First-principles data

At the LAK on r2SCAN geometries level, an O atom (bonded to 2 In and 2 Zn; 3.04 Å from the defect) at an O vacancy holding one H (charge +1; as H on metal; the missing O was bonded to 1 In and 2 Ga; nearest metals Ga at 1.9 Å, Ga at 2.1 Å, In at 2.3 Å, Zn at 2.8 Å and Zn at 3.1 Å) in amorphous InGaZnO4 (remark: such values missed their lab check; a learned potential made the glass; includes a lasting rearrangement of the glass) shows a ¹⁷O QCC (C_Q) of 1.45 MHz.
According to r²SCAN, an O atom (bonded to 1 In and 3 Zn; 3.54 Å from the defect) at an O vacancy holding one H (charge +1; as H on metal; the missing O was bonded to 2 In and 2 Zn; nearest metals Zn at 1.8 Å, Zn at 2.3 Å, In at 2.5 Å, In at 2.6 Å and Zn at 2.8 Å) in amorphous InZnO_x (In/Zn = 1/3) (remark: such values missed their lab check; a learned potential made the glass) has a ¹⁷O QCC (C_Q) of -2.49 MHz and a quadrupole asymmetry parameter η of 0.23.
According to LAK on r2SCAN geometries, an O atom (neighbours In at 2.08 Å (which has 5 O), In at 2.13 Å (6 O), In at 2.16 Å (5 O); 2.86 Å from the defect) at an O vacancy (charge 0; the missing O was bonded to 2 In and 2 Zn; nearest metals Zn at 1.6 Å, Zn at 1.9 Å, In at 2.1 Å, In at 2.5 Å and Ga at 3.4 Å) in a-In–Ga–Zn–O with cation ratio In:Ga:Zn = 2:1:1 (remark: such values missed their lab check; a learned potential made the glass) has a ¹⁷O QCC (C_Q) of 4.03 MHz and a quadrupole asymmetry parameter η of 0.69.
At the LAK on r2SCAN geometries level, an O atom (neighbours Ga at 1.80 Å (which has 4 O), Ga at 1.80 Å (4 O); 2.68 Å from the defect) at an O vacancy holding one H (charge -1; as H on metal; the missing O was bonded to 3 Ga; nearest metals Ga at 1.6 Å, In at 1.8 Å, Ga at 2.1 Å, Ga at 3.1 Å and Ga at 3.4 Å) in amorphous In-Ga oxide (In:Ga = 1:5) (remark: such values missed their lab check; a learned potential made the glass; metals trap two of the electrons, and in HSE06 such forms are almost never as stable as charge +1) shows a ¹⁷O QCC (C_Q) of 5.05 MHz and a quadrupole asymmetry parameter η of 0.88.
According to HSE06 on r2SCAN geometries, an O atom (bonded to 3 In and 1 Zn at 2.01 to 2.27 Å) in a-In–Ga–Zn–O with cation ratio In:Ga:Zn = 4:1:1 (quenched sample no. 3, free of defects) (remark: such values missed their lab check; a learned potential made the glass) has a ¹⁷O QCC (C_Q) of 3.00 MHz.
At the LAK on r2SCAN geometries level, an O atom (bonded to 3 In and 1 Zn; 2.76 Å from the defect) at interstitial H (charge -1; as H on metal; nearest metals Zn at 1.7 Å, Zn at 1.8 Å, In at 2.4 Å, In at 3.2 Å and Ga at 3.2 Å) in a-In–Ga–Zn–O with cation ratio In:Ga:Zn = 4:2:3 (remark: such values missed their lab check; a learned potential made the glass; usually not the lowest form at this charge; includes a lasting rearrangement of the glass) shows a ¹⁷O QCC (C_Q) of 1.94 MHz.
At the r2SCAN with semicore states level, an O atom (bonded to 3 In and 1 Zn at 2.07 to 2.30 Å) in a-In–Ga–Zn–O with cation ratio In:Ga:Zn = 10:1:1 (quenched sample no. 3, free of defects) (remark: such values missed their lab check; a learned potential made the glass) shows a ¹⁷O QCC (C_Q) of 3.99 MHz.
According to LAK on r2SCAN geometries, an O atom (bonded to 2 In and 1 Zn; to 2 In and 2 Zn without the defect; 2.22 Å from the defect) at an O vacancy (charge +2; the missing O was bonded to 4 In; nearest metals In at 1.8 Å, In at 2.2 Å, In at 2.2 Å, In at 2.8 Å and In at 3.6 Å) in a-In–Ga–Zn–O with cation ratio In:Ga:Zn = 5:1:6 (remark: such values missed their lab check; a learned potential made the glass; includes a lasting rearrangement of the glass) has a ¹⁷O QCC (C_Q) of 4.47 MHz.